Simulation summary

Formula & System & Functional & Remark & Result \\
\hline
atomic Al adsorbed on Al/Sc-terminated Al3Sc(111) precovered with 9.5 C per nm² & 1.16 nm² cell & r²SCAN+rVV10//rev-vdW-DF2 & the same calculation in rev-vdW-DF2 missed its lab check on clean surfaces; the surface itself rearranges; the layer rearranges into a lower form than its reference; may include a further rebuilding of the surface & formation energy against Al(s) 0.19 eV; weakening of adsorption relative to the clean surface (positive if weaker) 0.15 eV \\
N on O's site in amorphous In-Zn oxide (In:Zn = 5:1) & at an O site originally bonded to Zn at 2.07 Å, In at 2.16 Å, In at 2.19 Å, In at 2.33 Å, Fermi level at the conduction band minimum, against ½N2 and ½O2 & DFT-HSE06 & a learned potential made the glass; not checked against measurements, and a related check on crystals missed; one site in one model & E$_{f}$ (q = -1) 4.15 eV \\
chemisorbed H atom on cyclopentadienyl-modified Ru(0001) (1.9 ligands/nm²) & 1.59 nm² cell & optB88-vdW//rev-vdW-DF2 & the same calculation in rev-vdW-DF2 missed its lab check on clean surfaces & energy of formation from H$_{2}$(g) -0.53 eV \\
interstitial O in amorphous Ga-Zn oxide (Ga:Zn = 1:1) & at a site where it rests at charge 0 as a peroxide ion, with O bonded to Ga at 1.94 Å, Zn at 2.05 Å, Zn at 2.06 Å, and O bonded to Zn at 1.95 Å, Zn at 2.33 Å, Zn at 2.41 Å, Fermi level at the conduction band minimum, against ½O2 & DFT-HSE06 & a learned potential made the glass; not checked against measurements, and a related check on crystals missed; a single hole may be bound too weakly; one site in one model & E$_{f}$ (q = -1) 0.02 eV \\
absorbed moisture (a single H2O, molecular or as two -OH groups) in InGaZnO$_{4}$ quenched to the amorphous state at 3 K/ps & at a site beside a void where it rests at charge 0 as two hydroxyls, with O bonded to Ga at 1.92 Å, Zn at 1.96 Å, and O bonded to Ga at 1.92 Å, Zn at 2.06 Å, In at 2.28 Å, Fermi level at the conduction band minimum, against water vapour & HSE06 (relaxed in HSE06) & a learned potential made the glass; not checked against measurements, and a related check on crystals missed; without dispersion; one site in one model & E$_{f}$ (q = 0) -1.29 eV \\
N on O's site in amorphous Ga-Zn oxide (Ga:Zn = 2:1) & at an O site originally bonded to Ga at 1.84 Å, Ga at 1.88 Å, Zn at 1.96 Å, Fermi level at the conduction band minimum, against ½N2 and ½O2 & HISS & a learned potential made the glass; not checked against measurements, and a related check on crystals missed; a single hole may be bound too weakly; one site in one model & E$_{f}$ (q = 0) 4.89 eV \\
CH$_{3}$CH(CH$_{3}$)NC(CH$_{3}$)NC(CH$_{3}$)$_{2}$O/Cu(111) adsorption system & - & optB88-vdW//rev-vdW-DF2 & the same calculation in rev-vdW-DF2 missed its lab check & formation energy referenced to gas-phase CH$_{4}$, NH$_{3}$, H$_{2}$O and H$_{2}$ 6.34 eV \\
Mo(OH)F$_{4}$/Mo(110) adsorption system & - & RPBE//rev-vdW-DF2 & the same calculation in rev-vdW-DF2 missed its lab check & formation energy referenced to solid Mo and gas-phase HF, H$_{2}$O and H$_{2}$ -3.20 eV \\
Ni(acac) adsorbed on Ni/Si-terminated NiSi(010) (axes b < a < c) & acac: acetylacetonate & r²SCAN+rVV10//rev-vdW-DF2 & the same calculation in rev-vdW-DF2 missed its lab check & formation energy referenced to solid Ni and gas-phase CH$_{4}$, H$_{2}$O and H$_{2}$ 3.78 eV \\
an O vacancy near the interface of SiO2 on the polar faces of 4H-SiC & 4.0 Å into the amorphous SiO2 from interface 1, the Si face, (0001), of 4H-SiC against SiO2, at a site bonded to 2 Si, Fermi level at the VBM of 4H-SiC, against O2 molecules & DFT-r2SCAN & one site in one model; a nearby site is lower; a lower state of another sort isn't counted; not checked against measurements & E$_{f}$ (q = +2) 7.27 eV \\
BHN(C(CH$_{3}$)(NCH$_{3}$))(CH$_{3}$)(ads) on Co(0001) & - & rev-vdW-DF2 & this method missed its lab check & formation energy referenced to gas-phase BH$_{3}$, NH$_{3}$, CH$_{4}$ and H$_{2}$ 1.27 eV \\
Al(CH$_{3}$)$_{2}$ClF* on Al-terminated Al$_{3}$Ti(110) & - & RPBE//rev-vdW-DF2 & the same calculation in rev-vdW-DF2 missed its lab check & E$_{form}$ (ref. Al(s), CH$_{4}$(g), HCl(g), HF(g), H$_{2}$(g)) -2.00 eV \\
SiH2Cl adsorbed on Si-terminated tetragonal MoSi2(112) precovered with 4.0 N(CH3)2 per nm² & 1.24 nm² cell & r²SCAN+rVV10//rev-vdW-DF2 & the same calculation in rev-vdW-DF2 missed its lab check on clean surfaces & formation energy referenced to gas-phase SiH$_{4}$, HCl and H$_{2}$ -1.30 eV \\
IrH(PF$_{3}$)* on Al/Ir-terminated IrAl(110) & - & RPBE//rev-vdW-DF2 & the same calculation in rev-vdW-DF2 missed its lab check & formation energy referenced to solid Ir and gas-phase HF, PH$_{3}$ and H$_{2}$ -1.72 eV \\
PFO/Rh(211) adsorption system & - & r²SCAN+rVV10//rev-vdW-DF2 & the same calculation in rev-vdW-DF2 missed its lab check; the slab's lower magnetic state isn't used & formation energy referenced to gas-phase H$_{2}$O, PH$_{3}$, HF and H$_{2}$ -3.17 eV \\
SiHF2 adsorbed on Ru/Si-terminated CsCl-type RuSi(110) & - & optB88-vdW//rev-vdW-DF2 & the same calculation in rev-vdW-DF2 missed its lab check & formation energy referenced to gas-phase HF, SiH$_{4}$ and H$_{2}$ -3.82 eV \\